Relaxed structures from a DFT study of the reaction Zr-O + CH3OH → Zr-OCH3 + H-O of one molecule with one Zr-O bond in amorphous ZrO2

They can include metastable forms, forms that only their symmetry keeps from distorting, and reference structures, such as a clean host or a free molecule. Many lattices were held, and may come from another functional. Learned potentials proposed many of the starting structures, and made any amorphous part.

A cell of the film after the reaction (1 C, 4 H, 73 O and 36 Zr atoms), relaxed in r2SCAN+rVV10:
114
Lattice="10.8604 0.1515 -0.11 0.1508 10.7587 0.045 -0.1126 0.0447 11.4632" pbc="T T T"
O 4.361 9.08 0.014
O 4.636 5.945 0.063
O 10.201 8.681 0.174
Zr 8.165 9.175 0.262
O 0.273 0.433 0.385
O 10.121 2.974 0.426
O 2.073 2.985 0.531
Zr 6.871 5.636 0.453
Zr 10.345 5.051 0.589
Zr 3.507 7.553 1.035
O 6.767 10.536 1.009
O 6.122 3.682 1.088
O 7.69 7.507 1.221
Zr 4.695 10.605 1.3
O 2.175 5.703 1.418
O 1.801 8.76 1.618
O 8.533 4.836 1.768
O 2.768 0.749 1.914
Zr 0.804 1.779 1.893
O 9.053 10.11 1.873
O 10.489 6.653 1.96
Zr 10.627 8.779 2.327
O 0.337 3.915 2.513
O 6.191 6.016 2.581
O 4.396 8.918 2.565
Zr 7.412 0.375 2.914
O 5.321 1.003 2.88
O 9.982 1.603 2.875
O 7.547 2.441 3.012
O 4.097 3.593 3.147
Zr 8.504 6.491 3.076
Zr 6.042 3.904 3.175
O 3.397 6.885 3.157
Zr 1.428 5.681 3.33
Zr 9.354 3.487 3.407
Zr 3.498 1.738 3.651
O 9.255 8.266 3.679
Zr 2.558 8.942 3.695
O 0.755 10.055 3.671
O 6.67 9.4 3.814
O 1.478 1.929 3.901
O 1.06 7.532 4.036
Zr 5.413 7.588 3.989
O 7.848 4.753 4.167
O 10.234 5.527 4.308
O 3.48 10.571 4.611
O 8.771 10.811 4.642
O 7.376 7.071 4.748
Zr 10.629 0.819 4.796
O 9.728 2.699 5.22
O 2.089 4.976 5.22
O 5.154 5.947 5.227
O 3.678 8.177 5.337
Zr 8.1 8.987 5.327
O 6.18 3.494 5.355
O 3.748 2.25 5.638
Zr 7.064 5.354 5.965
Zr 10.691 6.083 6.202
O 6.002 8.649 6.187
Zr 4.567 10.103 6.21
Zr 3.426 6.316 6.309
O 9.697 7.831 6.288
O 0.941 1.561 6.492
O 5.8 0.776 6.58
Zr 2.233 3.203 6.599
O 10.641 10.243 6.63
O 8.987 4.865 6.835
Zr 5.305 2.745 6.942
O 3.872 4.445 7.245
O 1.596 6.738 7.17
Zr 9.89 2.978 7.285
O 8.001 9.629 7.304
O 0.633 4.225 7.367
O 8.329 1.71 7.512
O 7.58 6.817 7.501
O 3.082 10.319 7.529
O 6.387 4.511 7.804
O 4.607 7.013 7.925
Zr 1.086 10.784 8.058
O 3.242 2.152 8.24
Zr 9.667 8.739 8.185
Zr 6.352 8.146 8.307
Zr 7.222 0.458 8.437
O 10.053 6.701 8.63
O 5.492 9.987 8.653
O 0.134 1.751 8.785
O 5.762 1.885 8.901
O 0.815 8.647 8.9
Zr 8.266 5.36 8.982
Zr 3.878 0.479 9.24
O 9.217 3.606 9.221
Zr 4.978 5.378 9.16
Zr 1.245 6.629 9.237
O 2.92 5.508 9.4
H 3.861 3.063 9.488
O 10.18 10.509 9.454
O 7.908 9.066 9.642
H 2.202 3.152 9.886
O 6.429 6.726 9.855
O 2.214 10.654 9.941
O 4.312 3.593 10.22
Zr 9.79 1.733 10.323
O 6.726 4.341 10.255
O 7.784 1.253 10.412
H 0.632 3.022 10.438
H 1.771 1.588 10.53
C 1.619 2.648 10.668
O 0.73 5.205 10.675
Zr 6.12 2.488 10.924
O 8.712 5.853 10.915
O 2.053 7.621 10.858
Zr 0.922 9.421 10.986
O 4.519 1.18 11.093
Zr 2.75 4.783 11.32

A cell of the film after the gas was taken out (72 O and 36 Zr atoms), relaxed in r2SCAN+rVV10:
108
Lattice="10.8604 0.1515 -0.11 0.1508 10.7587 0.045 -0.1126 0.0447 11.4632" pbc="T T T"
O 4.543 5.969 0.045
O 10.199 8.742 0.138
O 10.657 3.038 0.214
Zr 8.163 9.196 0.239
O 0.184 0.41 0.406
Zr 6.966 5.64 0.422
Zr 10.541 5.104 0.551
Zr 3.462 7.534 0.948
O 6.7 10.438 1.044
O 6.205 3.732 1.082
O 7.76 7.497 1.19
O 1.982 5.267 1.307
Zr 4.65 10.61 1.29
O 1.772 8.808 1.629
O 8.658 4.819 1.708
O 2.745 1.022 1.753
Zr 0.721 1.73 1.889
O 10.57 6.687 1.941
O 9.015 10.126 1.865
Zr 10.597 8.819 2.292
O 0.306 3.825 2.54
O 6.216 6.037 2.519
O 4.358 8.874 2.535
O 9.918 1.579 2.839
Zr 7.367 0.363 2.913
O 5.255 0.962 2.886
O 7.493 2.433 3.003
Zr 8.545 6.484 3.038
O 3.26 6.803 2.98
O 4.078 3.586 3.116
Zr 6.013 3.931 3.163
Zr 1.442 5.62 3.3
Zr 9.321 3.482 3.413
Zr 3.437 1.747 3.644
O 9.252 8.26 3.655
Zr 2.504 8.856 3.699
O 0.718 10.023 3.683
O 6.638 9.382 3.807
O 1.415 1.839 3.921
Zr 5.431 7.574 3.913
O 7.829 4.773 4.113
O 1.058 7.458 4.146
O 10.223 5.505 4.252
O 3.432 10.539 4.564
O 8.746 10.792 4.641
O 7.368 7.075 4.708
Zr 10.597 0.814 4.819
O 5.153 5.909 5.133
O 9.646 2.681 5.22
O 2.101 4.993 5.199
O 3.722 8.114 5.249
O 6.21 3.485 5.327
Zr 8.067 8.976 5.329
O 3.706 2.3 5.603
Zr 7.078 5.37 5.942
Zr 10.754 6.174 6.09
O 9.716 7.898 6.25
O 5.994 8.678 6.202
Zr 4.543 10.107 6.183
Zr 3.468 6.309 6.309
O 5.768 0.787 6.541
O 0.832 1.655 6.504
Zr 2.213 3.219 6.66
O 10.724 10.288 6.67
O 9.015 4.936 6.78
Zr 5.29 2.76 6.886
O 1.638 6.816 7.125
Zr 9.901 3.064 7.28
O 0.628 4.338 7.311
O 3.889 4.431 7.255
O 8.012 9.673 7.287
O 7.567 6.852 7.457
O 3.086 10.283 7.534
O 8.49 1.638 7.621
O 6.41 4.511 7.755
O 4.674 6.982 7.885
Zr 1.011 0.198 8.06
Zr 9.75 8.87 8.115
O 3.057 2.067 8.152
Zr 6.352 8.181 8.302
Zr 7.214 0.481 8.477
O 10.055 6.816 8.605
O 5.486 10.021 8.678
O 5.733 1.932 8.847
O 0.276 1.98 8.88
O 0.887 8.712 8.928
Zr 8.312 5.452 8.952
Zr 5.017 5.305 9.145
Zr 3.872 0.594 9.238
O 9.175 3.664 9.172
Zr 1.23 6.664 9.177
O 2.977 5.636 9.335
O 10.277 10.625 9.409
O 7.932 9.189 9.624
O 6.472 6.745 9.855
O 2.207 10.825 10
Zr 9.84 1.805 10.248
O 6.747 4.385 10.212
O 4.271 3.618 10.31
O 7.776 1.34 10.431
O 0.785 5.044 10.444
Zr 6.059 2.571 10.891
O 8.819 5.849 10.894
O 1.904 7.536 10.93
Zr 0.947 9.481 10.971
O 4.585 1.152 11.095
Zr 2.769 4.697 11.089
O 4.11 9.152 11.45

A cell of the film after the reaction (1 C, 4 H, 73 O and 36 Zr atoms), relaxed in r2SCAN+rVV10:
114
Lattice="10.782 -0.2417 0.271 -0.2384 11.3992 0.0377 0.2715 0.0354 10.8581" pbc="T T T"
Zr 7.746 9.22 0.331
O 3.435 3.001 0.527
O 2.635 5.652 0.468
Zr 3.834 0.971 0.565
Zr 0.203 10.906 0.595
O 9.954 6.363 0.664
O 7.468 7.26 0.786
O 4.979 7.811 0.931
Zr 0.573 5.2 0.956
O 5.589 4.667 1.2
O 5.745 1.67 1.252
Zr 2.786 7.709 1.359
O 1.405 9.344 1.378
O 9.509 9.284 1.436
O 9.813 3.753 1.831
O 6.724 10.294 1.857
O 3.809 10.715 1.86
O 9.539 0.984 1.968
Zr 6.199 6.393 2.112
O 1.336 0.428 2.164
Zr 7.42 0.944 2.2
Zr 3.532 4.354 2.243
O 1.018 6.858 2.162
O 1.51 4.188 2.484
O 4.018 6.286 2.534
H 4.531 1.046 2.62
Zr 9.947 7.571 2.558
H 2.917 1.92 2.688
O 8.262 6.157 2.951
C 3.902 1.744 3.138
O 3.292 8.548 3.197
Zr 5.115 9.891 3.175
O 7.453 2.73 3.26
O 4.63 2.913 3.325
Zr 1.938 10.191 3.278
Zr 8.806 4.267 3.637
O 5.827 7.844 3.604
O 0.39 8.934 3.714
Zr 10.72 1.103 3.774
O 6.358 0.339 3.886
O 6.07 5.041 4.023
O 8.696 8.532 3.995
H 3.744 1.222 4.062
O 3.182 4.774 4.239
O 1.616 2.251 4.266
O 10.135 2.872 4.387
O 10.282 5.469 4.639
Zr 3.611 6.772 4.551
O 3.501 10.741 4.56
O 9.229 -0.039 4.652
Zr 1.202 4.325 4.714
H 6.421 5.525 4.792
O 0.817 11.263 4.797
Zr 6.02 3.019 4.861
Zr 7.197 8.081 5.158
O 5.83 9.667 5.251
Zr 10.004 9.582 5.418
O 8.11 4.169 5.579
Zr 7.42 -0.111 5.743
O 1.944 6.206 5.736
O 3.163 8.407 5.833
Zr 2.353 1.381 5.907
O 4.421 1.743 5.976
O 7.275 1.882 5.957
O 2.146 3.402 6.322
O 4.774 6.469 6.251
O 8.035 9.498 6.349
O 7.436 6.54 6.364
O 10.012 7.708 6.419
Zr 4.15 10.067 6.404
Zr 9.419 5.734 6.54
O 5.615 3.818 6.733
O 10.456 3.942 6.892
O 0.931 1.474 7.332
Zr 8.49 2.878 7.323
O 5.999 -0.074 7.376
Zr 2.923 6.915 7.404
O 10.456 10.073 7.36
O 2.791 11.155 7.444
O 8.621 0.553 7.593
Zr 6.073 5.552 7.685
Zr 4.959 2.172 7.913
Zr 1.009 3.466 8.042
O 8.047 4.742 8.099
O 4.253 8.911 8.128
O 1.644 8.22 8.247
O 2.114 5.231 8.327
Zr 10.454 8.266 8.369
O 10.104 6.201 8.519
O 3.136 2.725 8.625
Zr 10.387 0.176 8.682
O 7.002 2.288 8.668
O 4.345 6.263 8.843
O 9.848 2.435 8.924
Zr 7.166 0.205 9.126
Zr 2.52 9.921 9.106
O 5.36 3.997 9.274
O 6.787 6.711 9.264
O 0.457 10.12 9.47
O 5.204 0.964 9.732
Zr 3.416 4.483 9.73
O 8.961 8.219 9.655
Zr 5.251 8.023 9.782
O 6.351 9.724 9.916
Zr 8.689 6.114 10.003
O 8.658 10.834 10.018
O 0.344 1.19 10.246
O 0.908 3.932 10.198
O 3.288 8.499 10.364
O 2.447 11.344 10.524
Zr 6.594 3.2 10.767
O 8.34 4.194 10.752
O 8.054 1.61 10.951
Zr 9.899 2.499 11.087

A cell of the film after the reaction (1 C, 4 H, 73 O and 36 Zr atoms), relaxed in r2SCAN+rVV10:
114
Lattice="10.9329 -0.1221 0.1613 -0.1143 11.279 0.0718 0.1602 0.0705 10.8612" pbc="T T T"
O 1.162 11.258 0.202
H 3.351 0.002 0.29
O 4.201 2.726 0.267
O 5.189 10.02 0.289
Zr 10.354 4.78 0.36
O 2.844 9.108 0.445
O 3.65 6.795 0.67
O 6.257 7.586 0.67
Zr 9.547 7.864 0.876
Zr 8.893 -0.039 1.026
O 1.39 2.447 0.986
O 1.104 5.722 1.048
O 0.513 8.439 1.055
O 5.839 5.033 1.22
O 8.66 5.688 1.218
O 7.132 0.662 1.655
Zr 4.567 8.435 1.683
O 8.286 9.233 1.75
O 9.286 1.892 1.871
Zr 1.476 10.025 1.899
O 4.724 0.843 1.967
H 8.5 2.453 1.976
O 3.443 4.527 2.038
Zr 3.362 2.35 2.171
O 10.446 4.043 2.377
O 10.492 11.131 2.439
Zr 0.249 2.107 2.64
O 2.11 0.661 2.856
Zr 1.588 5.158 2.939
O 3.231 9.572 2.938
O 9.576 7.216 2.997
O 5.986 9.409 2.977
Zr 5.301 5.104 3.235
Zr 6.125 0.078 3.333
O 7.121 3.894 3.272
O 4.596 7.081 3.305
Zr 8.774 5.176 3.354
O 1.753 7.126 3.457
O 1.852 3.168 3.554
O 7.173 6.471 3.646
Zr 7.774 8.447 3.682
O 4.605 3.008 3.766
O 0.763 9.493 3.768
O 8.147 10.719 4.048
O 10.892 5.338 4.443
O 3.166 5.268 4.535
Zr 10.192 10.636 4.577
Zr 2.694 10.817 4.604
O 4.67 0.11 4.817
O 10.827 1.407 4.756
Zr 10.903 7.421 4.753
Zr 3.29 7.339 4.881
O 6.962 1.195 5.019
O 9.427 8.776 5.003
O 8.81 3.905 5.065
Zr 6.895 3.166 5.262
O 5.657 4.79 5.33
Zr 3.408 3.441 5.463
O 6.913 8.997 5.474
O 3.179 9.182 5.734
O 2.734 1.421 5.836
O 0.991 10.749 5.895
O 1.403 7.503 6.063
O 1.335 3.696 6.16
Zr 7.539 10.923 6.244
Zr 10.363 4.466 6.256
O 9.565 6.426 6.286
O 5.071 2.555 6.512
O 4.737 6.99 6.51
Zr 0.723 1.496 6.582
O 9.521 11.056 6.57
Zr 4.522 0.708 7.061
Zr 6.134 8.301 7.14
O 5.7 10.484 7.12
O 7.271 3.808 7.299
O 3.611 4.588 7.261
Zr 1.55 9.199 7.258
Zr 5.635 5.212 7.367
O 10.116 2.717 7.456
O 7.151 6.652 7.731
O 0.159 5.55 7.8
O 7.943 0.966 7.864
O 2.97 10.662 7.867
O 10.561 8.642 8.06
Zr 1.793 4.404 8.21
O 7.851 9.389 8.166
O 0.461 0.326 8.305
O 1.974 2.359 8.326
Zr 9.594 6.903 8.304
Zr 8.333 2.765 8.711
Zr 9.329 10.786 8.764
O 2.444 8.373 8.919
O 5.392 8.559 9.062
O 4.929 0.571 9.16
H 2.748 0.221 9.44
O 5.63 5.176 9.467
Zr 3.948 9.834 9.521
O 8.809 4.792 9.624
O 2.658 5.475 9.689
O 0.385 3.742 9.758
Zr 0.777 1.78 9.887
O 8.394 7.482 10.03
O 9.719 1.251 10.107
Zr 7.045 9.141 10.216
O 7.098 2.591 10.261
O 10.807 6.706 10.255
O 7.552 11.083 10.302
C 2.7 0.448 10.514
O 9.67 9.755 10.538
H 2.906 1.533 10.563
Zr 7.238 5.81 10.648
Zr 2.013 7.351 10.681
Zr 5.926 1.138 10.904
Zr 4.21 4.862 10.931

A cell of the film after the gas was taken out (72 O and 36 Zr atoms), relaxed in r2SCAN+rVV10:
108
Lattice="10.9329 -0.1221 0.1613 -0.1143 11.279 0.0718 0.1602 0.0705 10.8612" pbc="T T T"
Zr 4.074 4.814 0.106
Zr 5.815 1.127 0.165
O 4.312 2.778 0.332
O 5.18 10.033 0.297
Zr 10.243 4.643 0.408
O 6.072 7.573 0.497
O 3.543 6.861 0.715
O 2.756 9.348 0.704
O 1.625 1.733 0.837
O 9.988 1.452 0.948
Zr 9.56 7.78 0.966
O 0.927 5.602 1.141
O 8.631 5.727 1.228
O 0.531 8.331 1.213
O 5.843 5.072 1.273
Zr 8.755 11.011 1.386
O 7.241 0.885 1.677
Zr 4.539 8.466 1.746
O 8.155 8.958 1.683
O 4.776 0.811 1.954
O 3.395 4.518 2.017
Zr 3.378 2.268 2.126
Zr 1.435 9.89 2.225
O 10.116 3.724 2.283
Zr 0.246 1.902 2.506
O 10.611 10.949 2.58
O 5.958 9.393 2.912
O 2.2 0.482 3.001
Zr 1.61 5.135 2.996
O 9.502 7.194 3.089
Zr 6.257 0.102 3.335
O 1.716 3.09 3.299
Zr 5.267 5.074 3.325
O 4.559 7.048 3.261
O 3.147 9.279 3.31
O 7.022 3.873 3.43
Zr 8.673 5.024 3.381
O 1.585 7.103 3.481
O 8.296 10.655 3.562
O 7.113 6.452 3.721
Zr 7.687 8.428 3.733
O 4.456 3.015 3.762
O 0.607 9.368 3.983
O 10.812 5.26 4.384
O 3.099 5.308 4.532
O 4.724 0.24 4.596
O 10.801 1.347 4.693
Zr 10.094 10.598 4.714
O 7.168 1.21 4.828
Zr 10.749 7.382 4.826
Zr 3.155 7.509 4.769
Zr 2.842 10.897 4.811
O 9.227 8.763 5.139
O 8.779 3.927 5.161
O 5.521 4.698 5.407
O 6.673 9.435 5.405
Zr 3.467 3.502 5.517
Zr 6.902 3.119 5.554
O 2.71 1.442 5.939
O 3.405 9.241 5.989
O 0.958 10.756 5.982
O 1.354 7.684 6.081
O 1.388 3.651 6.181
Zr 10.419 4.456 6.25
O 4.56 7.025 6.271
O 9.595 6.402 6.415
O 5.031 2.511 6.538
Zr 7.336 11.225 6.53
O 9.526 -0.058 6.624
Zr 0.64 1.467 6.628
Zr 5.521 8.7 6.893
O 5.403 10.927 7.218
O 7.445 1.724 7.344
O 10.113 2.769 7.347
O 7.252 4.248 7.356
O 3.62 4.585 7.381
Zr 5.621 5.515 7.359
Zr 1.453 9.286 7.401
Zr 4.165 1.058 7.581
O 6.717 7.179 7.657
O 0.249 5.49 7.854
O 2.852 10.706 8.042
O 7.628 9.774 8.13
O 10.444 8.665 8.189
Zr 1.825 4.281 8.292
O 0.554 0.123 8.408
O 2.009 2.222 8.413
Zr 9.674 6.787 8.437
Zr 8.335 2.913 8.693
O 5.05 8.846 8.928
Zr 9.421 10.548 8.931
O 2.232 8.475 9.147
O 9.528 1.29 9.355
O 4.558 0.711 9.55
O 5.62 5.325 9.494
O 8.809 4.925 9.575
O 0.349 3.592 9.831
O 2.58 5.405 9.815
Zr 3.7 10.019 9.767
Zr 0.551 1.604 9.991
O 8.392 7.629 10.003
Zr 6.797 9.12 10.023
O 7.074 2.617 10.171
O 10.789 6.656 10.301
O 7.699 10.891 10.436
Zr 7.179 5.912 10.709
Zr 1.916 7.293 10.774
O 10.066 9.935 10.813
